Calculated properties

## ZrCp(NMe2)3 adsorbed on bare Rh(111), molecular adsorption, coverage 1.01 nm⁻²
rev-vdW-DF2 results
minimum N-Rh distance between adsorbate N and surface Rh: 2.15 Å

## low-density a-InGaZnO$_{4}$ (ρ = 4.75 g/cm³), O atom (bonded to 3 In at 2.11 to 2.26 Å), pristine, quenched model 1
r2SCAN with semicore states results
remark: such values missed their lab check; a learned potential made the glass
¹⁷O C_Q: 3.65 MHz

## outward diffusion of N at the Ru(0001) surface, 1.7 N atoms/nm², from its most stable site up to 2.15 Å deep to that on the surface
RPBE on rescaled rev-vdW-DF2 geometries results
overall activation energy (no ZPE): 0.52 eV

## freestanding Hf$_{0.5}$Zr$_{0.5}$O$_{2}$ membrane with (100) faces and 6 cation layers, derived from the polar oIII polymorph (Pca2_1), polarization along c, alternating Hf and Zr planes, 1 O per 26 Å² cell on each surface replaced by 2 Cl each
LDA on r2SCAN+rVV10 geometries results
remark: not checked against measurements
surface energy σ (mean of both faces, relative to the crystal and free HCl and H2O at 0 K): 1.05 J m⁻²
ΔE vs. bulk m-phase (P21/c) and free HCl and H$_{2}$O at 0 K: 322.2 meV per cation
polymorph energy of the bulk from which the slab was cut, measured from the monoclinic (P21/c) bulk: 43.3 meV per cation
substitution energy per O replaced with 2 Cl, relative to the clean slab, with HCl as reactant and H$_{2}$O as by-product (negative if exothermic): -1.227 eV
vacuum level step across the film (positive-polarization side minus negative-polarization side): -0.28 eV